{"compound": "W(110)-(2×1) with 0.5 ML of O in threefold hollow sites", "system": "C atom (in C2H5S; bonded to 2 H, C and S) of reacted EtSH (split into C2H5S (on W) and H (on W)), at a coverage of 0.88/nm²", "method": "r²SCAN on r²SCAN+rVV10 geometries", "remark": "other products may be lower", "initial-state Bader charge of C (no core hole) [e]": -0.07, "atoms-in-molecules (AIM) charge on C with the core vacancy present and its charge counted [e]": -1.05, "screening electrons gained by the adsorbate with the core hole (Bader count, which overstates charge transfer)": 0.69}
{"compound": "amorphous Al2O3 with 7.2 OH per nm²", "system": "C atom (bonded to H and 2 C; one of 5 alike) of intact adsorbed SiPh(OMe)3, coverage 0.45 per nm²", "method": "r²SCAN on r²SCAN+rVV10 geometries", "remark": "one small patch, and a learned potential made the glass; the surface is metastable, as it has a lower form", "initial-state Bader charge of C (no core hole) [e]": -0.13, "atoms-in-molecules (AIM) charge on C with the core vacancy present and its charge counted [e]": -1.22, "screening electrons gained by the adsorbate with the core hole (Bader count, which overstates charge transfer)": 0.07, "range (max − min) of C 1s shifts over like atoms in the initial-state approximation [eV]": 0.22}
{"compound": "Ru(0001), with a full layer of H in fcc hollows", "system": "C atom (in C16H41HfN4, which has no bond to the surface; bonded to 3 H and C; one of 8 alike) of reacted Hf(NEt2)4 (turned into C16H41HfN4 (with H from the slab, with no bond to the surface)), coverage 0.63 per nm²", "method": "r²SCAN on r²SCAN+rVV10 geometries", "remark": "other products may be lower; the hole is probably overscreened in this small cell", "atoms-in-molecules (AIM) charge on C with the core vacancy present and its charge counted [e]": -1.09, "screening electrons gained by the adsorbate with the core hole (Bader count, which overstates charge transfer)": 0.24}
{"compound": "clean (110) surface of tantalum", "system": "C atom (in C4H12NSi; bonded to 3 H and N; one of 2 alike) of reacted SiMe2(NMe2)2 (split into C4H12NSi (on Ta), C2H5N (on Ta) and H (on Ta)), at a coverage of 0.81/nm²", "method": "r²SCAN on r²SCAN+rVV10 geometries", "remark": "other products may be lower", "initial-state Bader charge of C (no core hole) [e]": 0.28, "atoms-in-molecules (AIM) charge on C with the core vacancy present and its charge counted [e]": -0.80, "screening electrons gained by the adsorbate with the core hole (Bader count, which overstates charge transfer)": 0.58, "range (max − min) of C 1s shifts over like atoms in the initial-state approximation [eV]": 0.14}
{"compound": "clean InAs(110) slab", "system": "C atom (in C3H9Si; bonded to 3 H and Si; one of 3 alike) of the adsorbed product of the step SiMe3(NMe2) → SiMe3* + NMe2*, at a coverage of 0.64/nm²", "method": "r²SCAN on r²SCAN+rVV10 geometries", "remark": "the product may have lower forms", "initial-state Bader charge of C (no core hole) [e]": -0.71, "atoms-in-molecules (AIM) charge on C with the core vacancy present and its charge counted [e]": -1.41, "screening electrons gained by the adsorbate with the core hole (Bader count, which overstates charge transfer)": 0.31, "range (max − min) of C 1s shifts over like atoms in the initial-state approximation [eV]": 0.26}
{"compound": "bare Pt(111)", "system": "C atom (bonded to N and 2 C, and to Pt of the surface) of intact adsorbed aniline, coverage 0.94 per nm²", "method": "r²SCAN on r²SCAN+rVV10 geometries", "initial-state Bader charge of C (no core hole) [e]": 0.47, "atoms-in-molecules (AIM) charge on C with the core vacancy present and its charge counted [e]": -0.72, "screening electrons gained by the adsorbate with the core hole (Bader count, which overstates charge transfer)": 0.92}
{"compound": "bare NiSi(010), in the setting Pnma, whose b is the shortest axis", "system": "C atom (bonded to 3 H and N; C-N 1.48 Å; one of 2 alike) of intact adsorbed Ta(NMe2)5, coverage 0.44 per nm²", "method": "r²SCAN on r²SCAN+rVV10 geometries", "remark": "the thin slab distorts; the surface is metastable, as it has a lower form; at best metastable, as a reacted form is lower", "initial-state Bader charge of C (no core hole) [e]": 0.25, "atoms-in-molecules (AIM) charge on C with the core vacancy present and its charge counted [e]": -0.79, "screening electrons gained by the adsorbate with the core hole (Bader count, which overstates charge transfer)": 0.45}
{"compound": "bare Al(111)", "system": "C atom (in C5H5; bonded to H and 2 C; one of 4 alike) of the adsorbed product of the step CoCp2 → Co(C5H5)* + C5H5*, coverage 0.91 per nm²", "method": "r²SCAN on r²SCAN+rVV10 geometries", "remark": "the product may have lower forms", "initial-state Bader charge of C (no core hole) [e]": -0.18, "atoms-in-molecules (AIM) charge on C with the core vacancy present and its charge counted [e]": -1.30, "screening electrons gained by the adsorbate with the core hole (Bader count, which overstates charge transfer)": 0.56, "range (max − min) of C 1s shifts over like atoms in the initial-state approximation [eV]": 0.25}
{"compound": "4H-SiC (11-20), clean", "system": "C atom (bonded to H and 2 C, and to C of the surface) of intact adsorbed aniline, at a coverage of 0.93/nm²", "method": "r²SCAN on r²SCAN+rVV10 geometries", "initial-state Bader charge of C (no core hole) [e]": 0.06, "atoms-in-molecules (AIM) charge on C with the core vacancy present and its charge counted [e]": -0.86, "screening electrons gained by the adsorbate with the core hole (Bader count, which overstates charge transfer)": 0.70}
{"compound": "(0001)-oriented hexagonal La2O3 with a hydroxylated surface carrying 10.0 OH sites per nm²", "system": "C atom (in C2H6AlO; bonded to 3 H and C) of the adsorbed product of the step O-AlEt2* + H2O → O-AlEt(OH)* + C2H6 (earlier: AlEt3 monomer binds at O-H and loses Et as C2H6), at a coverage of 0.83/nm²", "method": "r²SCAN on r²SCAN+rVV10 geometries", "remark": "one of several forms of this termination; the surface is metastable, as it has a lower form; the product may have lower forms", "initial-state Bader charge of C (no core hole) [e]": 0.02}
{"compound": "clean AlN(10-10) slab", "system": "C atom (in C12H10Co2O6; bonded to O and Co; one of 3 alike) of reacted dicobalt hexacarbonyl tert-butylacetylene (rearranged), at a coverage of 0.59/nm²", "method": "r²SCAN on r²SCAN+rVV10 geometries", "remark": "other products may be lower", "initial-state Bader charge of C (no core hole) [e]": 1.05, "range (max − min) of C 1s shifts over like atoms in the initial-state approximation [eV]": 0.31}
{"compound": "added carbon atom in amorphous Ti47N33O20", "system": "one supercell, lowest-energy site, neighbors Ti 2.07, Ti 2.21, Ti 2.26, Ti 2.27, Ti 2.31, Ti 2.62 Å", "method": "DFT-r2SCAN", "remark": "a most stable site has a host atom moved to another place, and a lower one may have been missed; a learned potential made the glass", "q_Bader(C) [e]": -1.90, "approx. partial volume V_C [Å3]": 2.1, "maximum host-atom displacement (O atom) [angstrom]": 3.27}
{"compound": "Cl-terminated Si0.5Ge0.5(100)-(2×1) (one Cl per dimer atom)", "system": "C atom (in C2H5; bonded to 2 H and C, and to Ge of the surface) of reacted ZnEt2 (split into C2H5ClZn (with Cl from the slab, on Cl) and C2H5 (on Ge)), at a coverage of 0.82/nm²", "method": "r²SCAN on r²SCAN+rVV10 geometries", "remark": "one random arrangement of the alloy; other products may be lower", "initial-state Bader charge of C (no core hole) [e]": -0.38, "atoms-in-molecules (AIM) charge on C with the core vacancy present and its charge counted [e]": -1.18, "screening electrons gained by the adsorbate with the core hole (Bader count, which overstates charge transfer)": 0.49}
{"compound": "added carbon atom in amorphous WN", "system": "one supercell, lowest-energy site, W at 2.01, 2.01, 2.22, 2.22 and 2.31 Å", "method": "DFT-r2SCAN", "remark": "a most stable site has a host atom moved to another place, and a lower one may have been missed; a learned potential made the glass", "q_Bader(C) [e]": -1.43, "approx. partial volume V_C [Å3]": 5.2, "maximum host-atom displacement (N atom) [angstrom]": 3.15}
{"compound": "clean (111) surface of palladium", "system": "C atom (bonded to 3 H and C) of intact adsorbed acetic acid, at a coverage of 0.95/nm²", "method": "r²SCAN on r²SCAN+rVV10 geometries", "remark": "the hole is probably overscreened in this small cell; a charge-transfer final state, so the main line may lie higher", "atoms-in-molecules (AIM) charge on C with the core vacancy present and its charge counted [e]": -1.11, "screening electrons gained by the adsorbate with the core hole (Bader count, which overstates charge transfer)": 0.43}
{"compound": "amorphous SiO2 with 4.1 F per nm²", "system": "C atom (bonded to 3 H and Al; one of 2 alike) of intact adsorbed AlMe2Cl, coverage 0.69 per nm²", "method": "r²SCAN on r²SCAN+rVV10 geometries", "remark": "one small patch, and a learned potential made the glass; the surface is metastable, as it has a lower form; at best metastable, as a reacted form is lower", "initial-state Bader charge of C (no core hole) [e]": -0.74, "atoms-in-molecules (AIM) charge on C with the core vacancy present and its charge counted [e]": -1.37, "screening electrons gained by the adsorbate with the core hole (Bader count, which overstates charge transfer)": 0.04, "range (max − min) of C 1s shifts over like atoms in the initial-state approximation [eV]": 0.27}